With r2SCAN with a full core hole, we obtain for an O atom (neighbours Ga at 1.85 Å (which has 4 O), In at 2.11 Å (5 O), In at 2.13 Å (5 O); 2.42 Å from the defect) at an O vacancy (charge +2; the missing O was bonded to 1 In, 1 Ga and 2 Zn; nearest metals Ga at 2.2 Å, In at 2.4 Å, Zn at 2.7 Å, Zn at 2.9 Å and Ga at 3.3 Å) in amorphous InGaZnO4 (cooled at 270 K/ps) (1 eV broadening, energy scale calibrated to ZnO's measured peak) (remark: such values missed their lab check; a learned potential made the glass) an onset of the O K-edge absorption (where the cross-section reaches 0.25 Mb) of 531.57 eV, a centroid of the O K-edge absorption (over 528 to 548 eV) of 538.18 eV, a peak energy of the O K-edge absorption (1st of 4 peaks) of 532.6 eV, a peak energy of the O K-edge absorption (2nd of 4 peaks) of 533.9 eV, a peak energy of the O K-edge absorption (3rd of 4 peaks) of 538.8 eV and a peak energy of the O K-edge absorption (4th of 4 peaks) of 546.3 eV.

With harmonic transition-state theory on rev-vdW-DF2, we obtain for cleavage of SiCl4* into SiCl3* + Cl* on a CoSi2(111) slab terminated by Si and pre-covered by 3.4 acac per nm² (1.49 nm² cell, acac: acetylacetonate) (remark: this method missed its lab check on clean surfaces' barriers; the surface itself rearranges; the layer rearranges into a lower form than its reference; the layer has a lower arrangement that the search missed; the barrier may be too high, as the path starts above the reactants' lowest state; counts from the reactant's rearranged layer; the top may be too high, as its layer is in a higher form than the reactant's; the barrier may be too low, as DFT didn't follow the whole path; may be too fast, as any rise to the separated fragments isn't counted) a log10 of the forward rate constant in s⁻¹ (200 °C) of 1.4, a log10 of the forward rate constant in s⁻¹ (300 °C) of 3.5 and a log10 of the forward rate constant in s⁻¹ (400 °C) of 5.0.

Calculations on an O atom (bonded to 4 Zn at 1.89 to 2.21 Å) in a-In-Zn-O (cation ratio In:Zn = 1:3) (melt-quench model no. 6, without defects) with r2SCAN with semicore states (remark: such values missed their lab check; a learned potential made the glass) yield a quadrupole coupling C_Q of ¹⁷O of 3.08 MHz.

With HSE06 hybrid DFT, we obtain for the F–Mn complex (F_N–Mn_Ga) in hexagonal GaN (minimum-energy configuration at every charge state) (remark: not checked against measurements) a transition level above valence band (+1/-1) of 3.03 eV, a pressure coefficient of the transition level's height above the valence band (+1/-1) of 0 meV/GPa and a pressure coefficient of the transition level's depth below the conduction band (+1/-1) of 38 meV/GPa.

Calculations on the Al–Ga complex (Al_Zr–Ga_Hf) in ordered Hf0.5Zr0.5O2 in #7 (polar orthorhombic phase, Hf and Zr in alternate (001) planes, charge -1, spin 1/2, about C1 symmetry, nucleus: O with 1 Zr at 2.02 Å and 2 Hf at 2.02 to 2.11 Å, 2.82 Å from the atom with the most spin) with PBEsol on HSE06 geometries (remark: this charge is never the stable one) yield an isotropic ¹⁷O hyperfine coupling a of -1.49 MHz, an axial ¹⁷O hyperfine coupling b (A∥ = a + 2b) of -3.60 MHz, a quadrupole coupling eQVzz/h of ¹⁷O of -0.97 MHz and a net spin on the atom (in its Voronoi cell) of 0.021 electrons.

Calculations on the reaction Al(N(CH3)2)Cl2* → Al(N(CH3)2)Cl* + Cl* on Al/Cu-terminated η2-CuAl(001) (axes b < c < a) with optB88-vdW//rev-vdW-DF2 (remark: the same calculation in rev-vdW-DF2 missed its lab check) yield an activation barrier from the adsorbed reactant of 0.34 eV and an energy of the transition state relative to the gas-phase reactant of -2.40 eV.

With r2SCAN ΔSCF on r2SCAN+rVV10 geometries, we obtain for an O atom (in C2H5OSb; bonded to C and Sb) of the adsorbed product of the step O-H* + O-Sb(OEt)2* → (O)2Sb(OEt)* + EtOH (earlier: Sb(OEt)3 binds at O-H and loses OEt as EtOH) on amorphous SiO2 with 4.1 OH per nm² (coverage 0.69 per nm²) (remark: its lab check passed, but had no case like this; one small patch, and a learned potential made the glass; the surface is metastable, as it has a lower form; the product may have lower forms) an initial-state part of the O 1s shift (relative to the substrate's own line) of -0.59 eV.

With PBEsol ΔSCF on r2SCAN geometries, we obtain for Si on N's site next to Si on N's site in beta-Si3N4 in P63/m (charge -2, on the N site with 3 Si at 1.73 to 1.74 Å, atom: N with 3 Si at 1.71 to 1.77 Å, 2.9 Å from the defect) (remark: such values missed their lab check) a core-level N 1s binding-energy shift (relative to the same site in the perfect crystal) of -1.79 eV and a core-level N 1s binding-energy shift (relative to the mean over N's sites in the perfect crystal) of -1.69 eV.

Calculations on CH3CH(CH3)OH on Ru(0001) with 1.3 DMBD nm⁻² preadsorbed (1.59 nm² cell, dmbd: 2,3-dimethylbutadiene) with optB88-vdW//rev-vdW-DF2 (remark: the same calculation in rev-vdW-DF2 missed its lab check on clean surfaces; the clean surface's cell may differ in width) yield a change in adsorption energy from the clean surface (positive if weaker) of 0.13 eV.

With LAK ΔSCF on r2SCAN geometries, we obtain for an In atom (neighbours O at 2.03, 2.07, 2.08, 2.14 and 2.32 Å; nearest metal Ga at 2.99 Å; 2.76 Å from the defect) at interstitial H (charge +1; as a hydroxyl; nearest metals Ga at 2.5 Å, Ga at 2.6 Å, In at 2.8 Å, Ga at 2.8 Å and In at 2.9 Å) in a-In-Ga-O (cation ratio In:Ga = 1:5) (remark: not checked against measurements; a learned potential made the glass; without the cell's charged background, about 0.2 eV higher per unit of positive charge) a core-level In 3d binding-energy shift (relative to its element's mean in the defect-free film) of 0.32 eV.

Calculations on adsorbed H2O2 on the rhodium (111) surface already bearing 1.9 methylcyclopentadienyl groups per square nanometer (1.57 nm² of surface per periodic cell) with rev-vdW-DF2 (remark: this method missed its lab check on clean surfaces) yield an adsorption energy (negative if bound) of -0.72 eV.

Calculations on Fe2 cluster on Ti(0001) (lowest-energy structure found, unreacted with the surface) with DFT (PBEsol) (remark: the same calculation in r2SCAN+rVV10 missed its lab check; includes a change of the slab's own moment; the program warned about an electronic state; the slab's magnetism may be an artefact; its magnetic state differs between methods) yield a binding energy per atom against isolated adatoms (positive if bound) of -0.05 eV and an energy to detach one atom as an isolated adatom of -0.09 eV.

With PBEsol on r2SCAN+rVV10 geometries, we obtain for the Pt(111)/wz-Al0.67Sc0.33N(0001)/Pt(111) heterostructure under short-circuit conditions (8 cation planes thick, ordered alloy with zigzag chains of the rarer cation, fcc Pt strained to fit the film, abrupt single-domain model, polarized from bottom to top, with one added N atom in the layer of cation plane 6 from the bottom, one per 55 Å², neutral cell) (remark: not checked against measurements) a formation energy of the added N (relative to N2 at 0 K, uncorrected) of 2.76 eV.

Calculations on perovskite CaTiO3 with 1 La for Ca and 1 Na for Ca in 8 formula units (lowest arrangement found, stress-free, space group Pm, pseudocubic axes a ≤ b ≤ c) with DFT-LDA (remark: the same calculation in PBEsol on the r2SCAN+rVV10 structure missed its lab check) yield an optical permittivity along a of 6.32, an optical permittivity along b of 6.32 and an optical permittivity along c of 6.20.

With r2SCAN meta-GGA, we obtain for an O vacancy with added N near the interface of SiO2 on Si(001) (model 3) (0.4 Å into the amorphous SiO2 from interface 1) (remark: one site in one model; the defect moves or rebonds away from this site; not checked against measurements) a passivation reaction energy (negative if exothermic) exchanging atoms with N2 molecules (Fermi level at mid-gap of Si) of -1.78 eV and a passivation reaction energy (negative if exothermic) from NH3, releasing 3/2 H2 (Fermi level at mid-gap of Si) of -0.79 eV.

With optB88-vdW//rev-vdW-DF2, we obtain for cleavage of AlH(CH3)2* into Al(CH3)2* + H* on a RuAl(100) slab terminated by Al and pre-covered by 2.5 acac per nm² (1.61 nm² cell, acac: acetylacetonate) (remark: this method puts whole depositions too far uphill) a reaction energy (each species adsorbed separately) of 0.01 eV.

With transition-state theory on rev-vdW-DF2//r2SCAN+rVV10, we obtain for the ligand transfer Cl* + BBr3 → Br* + BClBr2, which hands Br to a top Cu atom (originally bonded to 3 Cl) on CuCl(110) facet (simulation cell with a 1.60 nm² cross-section parallel to the surface) (remark: r2SCAN+rVV10 missed its lab check on barriers; the whole slab distorted, so it may not be the real surface) a log10 of the rate of crossing the barrier in s⁻¹ (from the gas at 1 Torr, per free site, 150 °C) of -0.6, a log10 of the rate of crossing the barrier in s⁻¹ (from the gas at 1 Torr, per free site, 250 °C) of -0.4, a log10 of the rate of crossing the barrier in s⁻¹ (from the gas at 1 Torr, per free site, 350 °C) of -0.3, a log10 of the rate constant of crossing the barrier in s⁻¹ (from the adsorbed state, 150 °C) of 6.3, a log10 of the rate constant of crossing the barrier in s⁻¹ (from the adsorbed state, 250 °C) of 7.3 and a log10 of the rate constant of crossing the barrier in s⁻¹ (from the adsorbed state, 350 °C) of 8.0.

Calculations on the aqueous cleavage of the Ge-H bond of GeH3-H by OH⁻ with N(CH3)4⁺ (3 further explicit waters, etchant at 1 mol/L, its parts already together, associative path) with ωB97M-V/C-PCM//B3LYP-D4 (remark: this method missed its lab check; the vibrations don't confirm a saddle) yield a Gibbs energy of the first transition state relative to the separated reactants (Ge-O forms, 25 °C) of 113.2 kJ/mol.

With r2SCAN+rVV10, we obtain for gold (111) surface, bare before adsorption, with 1.1 × 10¹⁴ O atoms/cm² adsorbed (simulation cell with a 0.87 nm² cross-section parallel to the surface) a number of broken back bonds in the cell of 0.

With HSE06 ΔSCF on r2SCAN+rVV10 geometries, we obtain for a surface O atom (bonded to 2 Ti, and to Hf of the adsorbate; 1.1 Å below the adsorbate-free surface's top heavy atom) beside intact adsorbed Hf(OMe)4 on hydroxylated anatase TiO2(001) surface (4.7 terminal OH/nm²) (0.78 nm⁻² coverage) (remark: its lab check passed, but had no case like this; the real surface's full reconstruction is left out) a core-level O 1s binding energy (from the vacuum level of the adsorbate-free surface, calibrated to one measured line) of 536.40 eV and a core-level O 1s binding-energy shift (relative to the substrate's own line) of 0.64 eV.

Calculations on an O atom (bonded to 2 In and 2 Zn; 2.84 Å from the defect) at interstitial H (charge -1; as H on metal; nearest metals Zn at 1.6 Å, Zn at 1.7 Å, Zn at 3.2 Å, Zn at 3.2 Å and Zn at 3.2 Å) in amorphous In-Zn oxide (In:Zn = 1:2) with r2SCAN meta-GGA (remark: such values missed their lab check; a learned potential made the glass; usually not the lowest form at this charge) yield a quadrupole coupling C_Q of ¹⁷O of 0.52 MHz and a field-gradient asymmetry η of 0.83.

Calculations on one sulfur atom introduced into the amorphous Ta36Si14N50 structure (1 cell, minimum-energy site, neighbor distances d(Ta) = 2.43, 2.48, 2.50, 2.64 Å, excl. ZPE) with r2SCAN meta-GGA (remark: not checked against measurements; a most stable site has a host atom moved to another place, and a lower one may have been missed; a learned potential made the glass) yield a solution energy at the most stable site (per atom, from triplet S2 gas) of -2.38 eV.

Calculations on the reaction Si-O + H2S → Si-SH + H-O of one molecule with one Si-O bond in organosilicate glass (SiCOH) with one methyl group to three Si (modelled as Si30C10O55H30) (at one 1.63 Å bond picked for a low product, with the attacked Si bonded to 3 O and 1 C, and the leaving O to 2 Si at an angle of 151° to the bond) with r2SCAN on r2SCAN+rVV10 geometries (remark: the same calculation in r2SCAN+rVV10 missed its lab check on reaction energies; the glass is a bond-switching model) yield a reaction energy (from the free gas and the empty glass, negative if favourable) of 0.19 eV.

With harmonic transition-state theory on r2SCAN+rVV10//rev-vdW-DF2, we obtain for the elementary step Ti(CH3)Cl3* + AlH3* → Ti(CH3)Cl2* + AlH3Cl* on Al-terminated Al3Ti(110) (remark: the same calculation in rev-vdW-DF2 missed its lab check on barriers) a log10 of the forward rate constant in s⁻¹ (200 °C, per site at unit coverages) of 5.2, a log10 of the forward rate constant in s⁻¹ (300 °C, per site at unit coverages) of 6.6 and a log10 of the forward rate constant in s⁻¹ (400 °C, per site at unit coverages) of 7.6.